Simulation summary

Formula  Space group  Theory  Volume per atom [Å^3/atom]
Ta-Au-Pt-Pd compound TaAuPtPd  I$\bar{4}$m2, No. 119  DFT-LDA  15.4